Calculated properties

We ran r2SCAN+SOC on TiZrW2Si2 (I4mm) and found that its E_form is -0.50 eV/atom.

When Ti4SnS5Se5 (P3m1) is calculated with rVV10, the bulk elastic modulus is 38 GPa.